Q: What does r²SCAN+rVV10 give for monoclinic Ag<sub>2</sub>CeTl<sub>2</sub>Te<sub>4</sub> (space group C2/m, monoclinic)?
A: The formation energy is -0.67 eV per atom.